Formula  System  Method  Remark  Force F exerted on the projectile [eV/Å]  rNN(projectile–O) [Å]  Projectile depth d below the host's uppermost atom (d < 0 above it) [Å]  Kinetic energy E_kin of the bombarding particle [eV]
monoclinic-phase HfO2(-111) without adsorbates  one impact of a neutral 50 eV Ne atom, 0 K slab, normal-incidence trajectory whose line lies 0.80 Å from O 1.2 Å under the top and 1.59 Å from Hf 1.2 Å under the top, taken at the projectile's force maximum  r2SCAN molecular dynamics  one trajectory, not a mean  50.7  1.27  0.42  27.40